α-cristobalite SiO2(101) slab bearing 4.9 single silanols (≡Si-OH) per square nanometer of surface, band of the O-H stretch of OH bonded to Si (one mode per cell) at the reacting site before the step O-SiMe3* + Si2Cl6 → O-Si(SiCl3)Cl2* + SiMe3Cl (earlier: SiMe3(NMe2) binds at O-H and loses NMe2 as HNMe2; SiCl3 = trichlorosilyl), cell area 1.6 nm² by rev-vdW-DF2 (remark: such values missed their lab check in r2SCAN+rVV10) => vibrational frequency in the harmonic approximation 3653 cm^-1